Calculated properties

- Ca1 Si2 Zn6 [P4/mmm]: DFT-r2SCAN permittivity at 633 nm (ε1) -9.3, permittivity at 633 nm (ε2) 27
- La1 Nb1 Si3 [P6_3/mmc]: DFT-r2SCAN permittivity at 633 nm (ε1) 11, permittivity at 633 nm (ε2) 22
- In1 Ni6 Zr1 [P4/mmm]: DFT-r2SCAN permittivity at 633 nm (ε1) -15, permittivity at 633 nm (ε2) 29
- Zr6RuZn5 [Cmmm]: DFT-r2SCAN permittivity at 633 nm (ε1) 3.4, permittivity at 633 nm (ε2) 27
- Ba1 La2 Ni1 [R3m]: DFT-r2SCAN permittivity at 633 nm (ε1) -5.0, permittivity at 633 nm (ε2) 15
- Ag2 La1 Sc3 [P4/mmm]: DFT-r2SCAN permittivity at 633 nm (ε1) -5.3, permittivity at 633 nm (ε2) 16
- Pd6 Sn1 Y2 [P-3m1]: DFT-r2SCAN permittivity at 633 nm (ε1) 0.80, permittivity at 633 nm (ε2) 21
- Al1 Pd4 Sr4 [P4_2/n]: DFT-r2SCAN permittivity at 633 nm (ε1) -5.3, permittivity at 633 nm (ε2) 11
- Hf5 In1 Rh6 [Immm]: DFT-r2SCAN permittivity at 633 nm (ε1) 1.8, permittivity at 633 nm (ε2) 14
- Cu1 Ga1 V2 [P4/mmm]: DFT-r2SCAN permittivity at 633 nm (ε1) 14, permittivity at 633 nm (ε2) 23
- Ag3 Ga8 Sr3 [Immm]: DFT-r2SCAN permittivity at 633 nm (ε1) -3.1, permittivity at 633 nm (ε2) 25
- Zr5Ge2As2 [Cmce]: DFT-r2SCAN permittivity at 633 nm (ε1) 1.9, permittivity at 633 nm (ε2) 14
- Ba5 Sn3 [I4/mcm]: DFT-r2SCAN permittivity at 633 nm (ε1) 5.0, permittivity at 633 nm (ε2) 16
- As2 Pd8 Sn1 [C2/m]: DFT-r2SCAN permittivity at 633 nm (ε1) -5.8, permittivity at 633 nm (ε2) 19
- Pd5 Sb3 Sr1 [Cmcm]: DFT-r2SCAN permittivity at 633 nm (ε1) -6.0, permittivity at 633 nm (ε2) 14
- Ge4 La1 Pd4 Sr2 [Immm]: DFT-r2SCAN permittivity at 633 nm (ε1) -5.3, permittivity at 633 nm (ε2) 11
- Co3 Ni3 Ta2 [Pmmm]: DFT-r2SCAN permittivity at 633 nm (ε1) 15, permittivity at 633 nm (ε2) 45
- Ge3 Ir4 Sr2 Ta1 [P-4m2]: DFT-r2SCAN permittivity at 633 nm (ε1) 1.0, permittivity at 633 nm (ε2) 16
- Ru4 Ta3 Ti1 [Pmmm]: DFT-r2SCAN permittivity at 633 nm (ε1) 13, permittivity at 633 nm (ε2) 18
- Mn1 Nb3 [Immm]: DFT-r2SCAN permittivity at 633 nm (ε1) -10, permittivity at 633 nm (ε2) 28
- YNi3Be2 [P6/mmm]: DFT-r2SCAN permittivity at 633 nm (ε1) -14, permittivity at 633 nm (ε2) 14
- Fe4 In1 Ta1 [F-43m]: DFT-r2SCAN permittivity at 633 nm (ε1) 2.7, permittivity at 633 nm (ε2) 22
- Ru3 Sc5 [P4/mmm]: DFT-r2SCAN permittivity at 633 nm (ε1) 0.14, permittivity at 633 nm (ε2) 17
- La2Pd2GeBi [P-6m2]: DFT-r2SCAN permittivity at 633 nm (ε1) -0.67, permittivity at 633 nm (ε2) 9.6
- B1 Pt1 [P-3m1]: DFT-r2SCAN permittivity at 633 nm (ε1) 13, permittivity at 633 nm (ε2) 25
- Y6Ir5Au [Immm]: DFT-r2SCAN permittivity at 633 nm (ε1) -7.7, permittivity at 633 nm (ε2) 9.9
- Ba1 Pd3 Sn2 [P6mm]: DFT-r2SCAN permittivity at 633 nm (ε1) -2.9, permittivity at 633 nm (ε2) 15
- Al1 Ba1 Ca1 Cu1 [R3m]: r²SCAN+rVV10 permittivity at 633 nm (ε1) -10, permittivity at 633 nm (ε2) 8.9
- Cu4 Y1 Zn1 [F-43m]: DFT-r2SCAN permittivity at 633 nm (ε1) -13, permittivity at 633 nm (ε2) 30
- As1 Ca1 Cl3 Eu2 [P4/mmm]: r²SCAN+rVV10 permittivity at 633 nm (ε1) 5.2, permittivity at 633 nm (ε2) 1.9
- MgTi2 [I4/mmm]: DFT-r2SCAN permittivity at 633 nm (ε1) 1.1, permittivity at 633 nm (ε2) 25
- Ag1 La1 Ni1 Si2 [P4/nmm]: DFT-r2SCAN permittivity at 633 nm (ε1) -0.01, permittivity at 633 nm (ε2) 16